Calculated properties

In the lab, FeV2O4 (Fd-3m) shows a = 8.49 Å (H1_1 (spinel type), diffraction).
Q: What does HSE06 give for cubic FeV2O4 (Fd-3m)?
A: The lattice constant a is 8.454 Å.

Experimentally, Tm (P63/mmc) has a = 3.54, c = 5.56 Å (hcp, 298 K).
Task: estimate the HSE06+D3 result for hexagonal close-packed thulium.
Answer: lattice constant a 3.481 Å and lattice constant c 5.591 Å

As measured, Sn (Fd-3m) has a = 6.46 Å (gray tin, diamond, 298 K).
Q: What does MS2 give for α-Sn (Fd-3m)?
A: The lattice constant a is 6.536 Å.